First-principles data

## gas-phase reaction SiF3(NEtMe) → SiF3(NHMe) + C2H4
PBE0-D3(BJ) results
magnitude of the transition state's imaginary frequency: 2073 cm-1
C-H distance in the transition state (breaking bond): 1.427 Å
N-C distance in the transition state (breaking bond): 1.962 Å
N-H distance in the transition state (forming bond): 1.323 Å

## gas-phase reaction Ti(C5Me5)(OMe)3 + H2O → Ti(OH)(OMe)3 + C5Me5H
PBE0-D3(BJ) results
magnitude of the transition state's imaginary frequency: 858 cm-1
O-H distance in the transition state (breaking bond): 1.321 Å
Ti-C distance in the transition state (breaking bond): 3.512 Å
C-H distance in the transition state (forming bond): 1.292 Å
Ti-O distance in the transition state (forming bond): 1.999 Å

## gas-phase reaction Rh(iPr-amd)(cod) + H2 → RhH(cod) + HiPr-amd, cod: 1,5-cyclooctadiene, iPr-amd: N,N'-diisopropylacetamidinato
PBE0-D3(BJ) results
magnitude of the transition state's imaginary frequency: 347 cm-1
H-H distance in the transition state (breaking bond): 0.860 Å
Rh-N distance in the transition state (breaking bond): 2.676 Å
N-H distance in the transition state (forming bond): 1.676 Å
Rh-H distance in the transition state (forming bond): 1.814 Å

## the gas-phase reaction TiCl3(OtBu) → TiCl3(OH) + Me2C=CH2
PBE0-D3(BJ) results
magnitude of the transition state's imaginary frequency: 286 cm-1
C-H distance in the transition state (breaking bond): 1.142 Å
O-C distance in the transition state (breaking bond): 2.699 Å
O-H distance in the transition state (forming bond): 1.797 Å

## gas-phase reaction Al(CH3CH(CH2)CH3)Br2 → AlHBr2 + CH3C(CH2)CH3
PBE0-D3(BJ) results
magnitude of the transition state's imaginary frequency: 651 cm-1
C-H distance in the transition state (breaking bond): 1.735 Å
Al-C distance in the transition state (breaking bond): 2.046 Å
Al-H distance in the transition state (forming bond): 1.652 Å

## gas-phase reaction AlMe2(OiPr) + H2O → AlMe(OH)(OiPr) + CH4
PBE0-D3(BJ) results
magnitude of the transition state's imaginary frequency: 1207 cm-1
O-H distance in the transition state (breaking bond): 1.189 Å
Al-C distance in the transition state (breaking bond): 2.126 Å
C-H distance in the transition state (forming bond): 1.483 Å
Al-O distance in the transition state (forming bond): 1.866 Å

## the gas-phase reaction InH3 + NH3 → InH2(NH2) + H2
PBE0-D3(BJ) results
magnitude of the transition state's imaginary frequency: 1276 cm-1
N-H distance in the transition state (breaking bond): 1.438 Å
In-H distance in the transition state (breaking bond): 2.091 Å
H-H distance in the transition state (forming bond): 0.967 Å
In-N distance in the transition state (forming bond): 2.176 Å

## gas-phase reaction Ni(MeCp)2 + HF → Ni(MeCp)F + MeCpH
PBE0-D3(BJ) results
magnitude of the transition state's imaginary frequency: 771 cm-1
F-H distance in the transition state (breaking bond): 1.261 Å
Ni-C distance in the transition state (breaking bond): 3.075 Å
C-H distance in the transition state (forming bond): 1.298 Å
Ni-F distance in the transition state (forming bond): 1.961 Å

## gas-phase reaction Zr(OMe)4 → ZrH(OMe)3 + HCHO
PBE0-D3(BJ) results
magnitude of the transition state's imaginary frequency: 227 cm-1
C-H distance in the transition state (breaking bond): 2.493 Å
Zr-O distance in the transition state (breaking bond): 2.558 Å
Zr-H distance in the transition state (forming bond): 1.910 Å

## gas-phase reaction InMe2(iBu) → InHMe2 + Me2C=CH2
PBE0-D3(BJ) results
magnitude of the transition state's imaginary frequency: 812 cm-1
C-H distance in the transition state (breaking bond): 1.686 Å
In-C distance in the transition state (breaking bond): 2.360 Å
In-H distance in the transition state (forming bond): 1.871 Å

## gas-phase reaction Zr(NEt2)4 + H2O → Zr(NEt2)3(OH) + HNEt2
PBE0-D3(BJ) results
magnitude of the transition state's imaginary frequency: 315 cm-1
O-H distance in the transition state (breaking bond): 1.085 Å
Zr-N distance in the transition state (breaking bond): 2.264 Å
N-H distance in the transition state (forming bond): 1.472 Å
Zr-O distance in the transition state (forming bond): 2.391 Å

## gas-phase reaction ZnH2 + HF → ZnHF + H2
PBE0-D3(BJ) results
magnitude of the transition state's imaginary frequency: 985 cm-1
F-H distance in the transition state (breaking bond): 1.216 Å
Zn-H distance in the transition state (breaking bond): 1.750 Å
H-H distance in the transition state (forming bond): 0.993 Å
Zn-F distance in the transition state (forming bond): 2.011 Å